DFT results

## near-interface oxygen vacancy in a-SiO2/a-InGaZnO4, 3-coordinated site (all In) in amorphous InGaZnO4, 1.2 Å away from interface 2
hybrid DFT (HSE06) results
remark: one site in one model; a metastable level; the glass itself may hold the carrier; not converged with the cell's size; an unsure charge correction; this method missed its lab check; includes rebonding
vertical level above valence band of amorphous InGaZnO4 (charge -1 to -2): 3.47 eV
relaxation energy after the vertical transition (charge -1 to -2): 0.88 eV
vertical level above valence band of amorphous InGaZnO4 (charge -2 to -1): 1.57 eV
relaxation energy after the vertical transition (charge -2 to -1): 1.02 eV
mass-weighted displacement ΔQ between the charge states (-1/-2): 8.1 amu^½ Å